{"compound": "RbLiPbO2", "space_group": "C2/m", "method": "r2SCAN+rVV10", "electron density of states mass [m_e]": 1.2, "effective density of conduction states at 300 K [per cm³]": 3.2e+19, "distance to the next conduction band [eV]": 0.25, "hole mass [m_e]": 2.1, "hole density of states mass [m_e]": 4.8, "effective density of valence states at 300 K [per cm³]": 2.6e+20}
{"compound": "K3Tl2InO6", "space_group": "C2/m", "method": "r²SCAN", "electron density of states mass [m_e]": 0.34, "effective density of conduction states at 300 K [per cm³]": 4.9e+18, "distance to the next conduction band [eV]": 2.85, "hole mass [m_e]": 3.0, "hole density of states mass [m_e]": 9.6, "effective density of valence states at 300 K [per cm³]": 7.4e+20}
{"compound": "Sr3Lu4O9", "space_group": "R32", "method": "r²SCAN", "electron density of states mass [m_e]": 0.48, "effective density of conduction states at 300 K [per cm³]": 8.4e+18, "distance to the next conduction band [eV]": 1.62, "hole mass [m_e]": 2.6, "hole density of states mass [m_e]": 2.9, "effective density of valence states at 300 K [per cm³]": 1.2e+20}
{"compound": "Cs2TiBr6", "space_group": "Fm-3m", "method": "r2SCAN+rVV10", "electron density of states mass [m_e]": 6.9, "effective density of conduction states at 300 K [per cm³]": 4.6e+20, "distance to the next conduction band [eV]": 0.00, "hole mass [m_e]": 1.7, "hole density of states mass [m_e]": 6.2, "effective density of valence states at 300 K [per cm³]": 3.9e+20}
{"compound": "sodium trifluoroberyllate", "space_group": "C2/c", "method": "r²SCAN", "electron density of states mass [m_e]": 0.62, "effective density of conduction states at 300 K [per cm³]": 1.2e+19, "distance to the next conduction band [eV]": 3.09, "hole mass [m_e]": 7.9, "hole density of states mass [m_e]": 17, "effective density of valence states at 300 K [per cm³]": 1.8e+21}
{"compound": "K2AuOH", "space_group": "P21/m", "method": "r²SCAN", "electron density of states mass [m_e]": 0.84, "effective density of conduction states at 300 K [per cm³]": 1.9e+19, "distance to the next conduction band [eV]": 0.19, "hole mass [m_e]": 1.2, "hole density of states mass [m_e]": 8.4, "effective density of valence states at 300 K [per cm³]": 6.1e+20}
{"compound": "gadolinium tungstate", "space_group": "Pbcn", "method": "r²SCAN", "electron density of states mass [m_e]": 4.5, "effective density of conduction states at 300 K [per cm³]": 2.4e+20, "distance to the next conduction band of its spin [eV]": 0.00, "hole mass [m_e]": 29, "hole density of states mass [m_e]": 16, "effective density of valence states at 300 K [per cm³]": 1.6e+21}
{"compound": "C21H16O2S", "space_group": "P1", "method": "r2SCAN+rVV10", "electron density of states mass [m_e]": 8.6, "effective density of conduction states at 300 K [per cm³]": 6.3e+20, "distance to the next conduction band [eV]": 0.00, "hole mass [m_e]": 32, "hole density of states mass [m_e]": 11, "effective density of valence states at 300 K [per cm³]": 8.7e+20}